In₀.₆₂₅Al₀.₃₇₅P/In₀.₆₈₇₅Al₀.₁₈₇₅Ga₀.₁₂₅P heterostructure on a (001) In₀.₆₂₅Al₀.₃₇₅P substrate
functional: HSE06 + SOC
electron barrier from the first layer into the second: -0.196 eV
hole barrier from the first layer into the second: -0.114 eV
theoretical first layer's gap: 2.241 eV
theoretical second layer's gap: 1.931 eV

K₀.₅Ag₀.₅TaO₃/K₀.₅Na₀.₅TaO₃ heterostructure on a (001) K₀.₅Na₀.₅TaO₃ substrate
functional: a dielectric-dependent hybrid + SOC
remark: this method failed a lab check: barrier for electrons
electron barrier from the first layer into the second: 0.048 eV

InP₀.₈₁₂₅Sb₀.₁₈₇₅/In₀.₂₅Ga₀.₇₅P₀.₁₂₅Sb₀.₈₇₅ heterostructure on a (001) GaSb substrate
functional: HSE06 + SOC
electron barrier from the first layer into the second: 0.338 eV
hole barrier from the first layer into the second: -0.544 eV
theoretical first layer's gap: 0.658 eV
theoretical second layer's gap: 0.452 eV

Zn₀.₆₂₅Cd₀.₃₇₅Te/Hg₀.₄₃₇₅Cd₀.₅₆₂₅S₀.₅₆₂₅Se₀.₄₃₇₅ heterostructure on a (001) GaSb substrate
functional: HSE06 + SOC
electron barrier from the first layer into the second: -1.489 eV
hole barrier from the first layer into the second: 0.751 eV
theoretical first layer's gap: 1.615 eV
theoretical second layer's gap: 0.877 eV

Al₀.₆₂₅Ga₀.₃₇₅As₀.₁₂₅Sb₀.₈₇₅/InAs heterostructure on a (001) InAs substrate
functional: HSE06 + SOC
electron barrier from the first layer into the second: -1.344 eV
hole barrier from the first layer into the second: 0.298 eV
theoretical first layer's gap: 1.345 eV
theoretical second layer's gap: 0.300 eV

In₀.₈₇₅Ga₀.₁₂₅As₀.₆₂₅P₀.₃₇₅/In₀.₈₇₅Ga₀.₁₂₅As₀.₄₃₇₅P₀.₅₆₂₅ heterostructure on a (001) InP substrate
functional: HSE06 + SOC
electron barrier from the first layer into the second: 0.098 eV
hole barrier from the first layer into the second: 0.112 eV
theoretical first layer's gap: 0.729 eV
theoretical second layer's gap: 0.939 eV

In₀.₉₃₇₅Al₀.₀₆₂₅As/InAs₀.₃₇₅P₀.₆₂₅ heterostructure on a (001) GaSb substrate
functional: HSE06 + SOC
electron barrier from the first layer into the second: 0.210 eV
hole barrier from the first layer into the second: 0.115 eV
theoretical first layer's gap: 0.359 eV
theoretical second layer's gap: 0.684 eV

LaAl₀.₇₅In₀.₂₅O₃/Ba₀.₅Sr₀.₅TiO₃ heterostructure on a (001) Ba₀.₅Sr₀.₅TiO₃ substrate
functional: a dielectric-dependent hybrid + SOC
remark: this method failed a lab check: barrier for electrons
electron barrier from the first layer into the second: -2.707 eV